First-principles data

We ran HSE06+D3 on BiSbSSeTe (Pm, #6) and found that its calculated VBM–CBM gap is 0.61 eV. We ran r2SCAN meta-GGA on ordered Ta0.25Nb0.75NiSi (Pm, #6) and found that its calculated VBM–CBM gap is 0.00 eV. When Cu3CsSTe (Cm, #8) is calculated with HSE06 hybrid DFT (remark: doubtful: it relaxed to a cell whose proportions differ from the given one's by over 8%), the calculated VBM–CBM gap is 2.60 eV. We ran HISS on a sheet of La2GeI2 (P-3m1) (1 layer) and found that its calculated VBM–CBM gap is 0.87 eV. When Al2ZnSc3(110) surface (P4/mmm, #123) (slab thickness = 7.0 Å) is calculated with r2SCAN meta-GGA, the calculated VBM–CBM gap is 0.00 eV. We ran HSE06 hybrid DFT on Zr3SnO8 (Immm) and found that its calculated VBM–CBM gap is 4.31 eV. When NiZrSi2 (Cmcm, #63) is calculated with HSE06 hybrid DFT, the calculated VBM–CBM gap is 0.00 eV. We ran r2SCAN meta-GGA on TaCo2Ni (R-3m) and found that its calculated VBM–CBM gap is 0.00 eV. We ran HSE06 hybrid DFT on PtK2RbO4 (I-4m2, #119) and found that its calculated VBM–CBM gap is 0.00 eV. We ran MS-PBEl on a (10-10) slab of CsMgBr3 (cesium magnesium tribromide) (P6_3/mmc, #194) (slab thickness = 6.5 Å) and found that its calculated VBM–CBM gap is 4.86 eV. When LiAlSi2O6 (C222) is calculated with HSE06 hybrid DFT, the calculated VBM–CBM gap is 6.78 eV. When GaNi2Ge2(100) surface (Pmmn, #59) (slab thickness = 4.0 Å) is calculated with r2SCAN+rVV10, the calculated VBM–CBM gap is 0.00 eV. When Ga4Cu2AuAg3 (Amm2, #38) is calculated with HSE06 hybrid DFT, the calculated VBM–CBM gap is 0.00 eV. When AuKSe(010) surface (Cmcm, #63) (slab thickness = 8.1 Å) is calculated with HSE06 hybrid DFT, the calculated VBM–CBM gap is 2.87 eV. When YbBr2 (ytterbium(II) bromide) (Pbca, #61) is calculated with HISS, the calculated VBM–CBM gap is 3.87 eV. When KGeF2Cl(010) surface (P2_1/m, #11) (slab thickness = 5.9 Å) is calculated with HISS, the calculated VBM–CBM gap is 5.58 eV. We ran DFT-LDA on Zr4CN3(110) surface (P4/mmm, #123) (slab thickness = 4.6 Å) and found that its calculated VBM–CBM gap is 0.00 eV. When HgCs2F4(001) surface (I4/mmm, #139) (slab thickness = 21.4 Å) is calculated with HSE06 hybrid DFT, the calculated VBM–CBM gap is 3.83 eV. We ran HSE06@PBE on a (110) slab of AlAs (aluminum arsenide) (slab thickness = 16.1 Å) and found that its calculated VBM–CBM gap is 1.68 eV. Experimentally, bulk AlAs (zinc blende, F-43m) has a band gap of 2.2 eV (300 K). We ran HSE06 hybrid DFT on Cu3Ni(110) surface (P4/mmm, #123) (slab thickness = 5.3 Å) and found that its calculated VBM–CBM gap is 0.00 eV. In experiments on bulk Cu0.75Ni0.25 (alloy, Fm-3m), the band gap is 0 eV (metallic, no gap). When Zn6La2Ge3(10-10) surface (P-62m, #189) (slab thickness = 19.7 Å) is calculated with HSEsol, the calculated VBM–CBM gap is 0.00 eV. When TaMoVO6(101) surface (P-42_1m, #113) (slab thickness = 8.3 Å) is calculated with GGA-PBEsol (remark: doubtful: the gap is so narrow that the bands may be crossed or inverted), the calculated VBM–CBM gap is 0.10 eV. We ran r2SCAN meta-GGA on CrHfP(001) surface (Pnma, #62) (slab thickness = 7.5 Å) (remark: doubtful) and found that its calculated VBM–CBM gap is 0.00 eV. We ran HISS on BaAuGa (P213) and found that its calculated VBM–CBM gap is 0.00 eV.